Calculated properties

tetragonal Ti4VAl3 in I4/mmm (in the Ti4VGa3 lattice) was studied in PBEsol, where its G_VRH equals 55.29 GPa, its Young's modulus E in the Hill approximation equals 147.2 GPa, its elastic stiffness coefficient c11 equals 258.8 GPa, its elastic stiffness coefficient c12 equals 41.36 GPa, its elastic stiffness coefficient c13 equals 136.3 GPa and its elastic stiffness coefficient c33 equals 164.6 GPa.

Within SevenNet-0+D3(BJ) (machine-learned potential), triclinic ScAl3P4S12Se4 in P1 is found to have a G_VRH of 10.55 GPa, a Young's modulus E in the Hill approximation of 27.99 GPa, a Voigt-Reuss-Hill Poisson ratio ν_VRH of 0.327, a polycrystalline longitudinal sound velocity of 3.735 km/s, a polycrystalline shear wave velocity of 1.895 km/s and an elastic-constant Debye temperature T_D of 224.4 K.

tetragonal TiMnRu2 in P4/mmm was studied in MACE-MPA-0 (machine-learned potential), where its G_VRH equals 115.5 GPa, its Young's modulus E in the Hill approximation equals 297.8 GPa, its elastic stiffness coefficient c11 equals 392.7 GPa, its elastic stiffness coefficient c12 equals 170.3 GPa, its elastic stiffness coefficient c13 equals 157.2 GPa and its elastic stiffness coefficient c33 equals 368.5 GPa.

rhombohedral MgMnRh2 in R-3m was studied in PET-OMat-S (machine-learned potential), where its G_VRH equals 57.88 GPa, its Young's modulus E in the Hill approximation equals 152.6 GPa, its Voigt-Reuss-Hill Poisson ratio ν_VRH equals 0.319, its polycrystalline longitudinal sound velocity equals 5.113 km/s, its polycrystalline shear wave velocity equals 2.639 km/s and its elastic-constant Debye temperature T_D equals 362.9 K.